Calculated properties

ordered Al$_{0.25}$Ga$_{0.75}$ [Pm$\bar{3}$m, cubic] | PBEsol | volume 17.4 Å³/atom
Si2WGeO8 [I-42m] | LDA (remark: doubtful: it includes the strain energy of another functional's geometry) | energy relative to the composition-weighted average of SiGeO$_{4}$ and SiWO$_{4}$ in their P$\bar{4}$m2 forms 28.34 meV/atom